Calculated properties

Crystal, Space group, Functional, Density of states N(E) averaged over approximately EF ± 0.2 eV [states/eV per atom]
HfTiV₂N₄ (hafnium titanium vanadium nitride), P2/m, DFT (PBE), 0.513